First-principles data

| compound | theory | remark | sheet concentration N_s [10¹²/cm²] | averaged barrier height φ_avg [eV] | min. buckling of a nitride atomic layer [Å] | 2D electron gas depth [Å] | subband level spacing ΔE_sub [eV] |
|---|---|---|---|---|---|---|---|
| HfN on nitride planes Al·Al·Al·Al·Al·Al·Al·Al·Al·Al·Al on GaN at +0% strain, In in channel plane 5 | LDA | planes in order from the GaN | 47.3 | 1.16 | 0.53 | 8.85 | 0.748 |
| TiC on nitride planes Al·Al·Al·Al·Al·Al·Al·Al·Al·Al·Al·Al·Al·Al on GaN at −2% strain, In in channel plane 5 | PBE | planes in order from the GaN | 17.2 | 2.35 | 0.61 | 10.4 | 0.981 |